DFT results

revPBE gives an Al-on-Fe substitution in filled skutterudite LaFe₄P₁₂ (25% Al) a density of states within about 0.4 eV of the Fermi energy of 0.180 states/eV per atom.

GFN1-xTB (tight binding) predicts that a neutral C-on-Si antisite (site 2 of 4) in CSi4 [C2/m] (30-atom cell) has a density of states within about 0.4 eV of the Fermi energy of 0.083 states/eV per atom.